First-principles data

| Formula | Symmetry | Method | Cell volume per atom [Å^3/atom] |
|---|---|---|---|
| Cs2As4O7 | C2 | DFT-r2SCAN | 21.3 |
| Zr5Sn3 | P6_3/mcm | DFT-r2SCAN | 22.8 |